Simulation summary

* amorphous Ga-Zn oxide (Ga:Zn = 1:2), Zn atom (bonded to 4 O; 2.90 Å from the defect) at an O vacancy (charge 0; the missing O was bonded to 2 Ga and 2 Zn; nearest metals Ga at 1.5 Å, Zn at 1.5 Å, Ga at 1.9 Å, Zn at 2.9 Å and Ga at 3.5 Å): LAK on r2SCAN geometries (remark: such values missed their lab check; a learned potential made the glass) C_Q(⁶⁷Zn) 33.7 MHz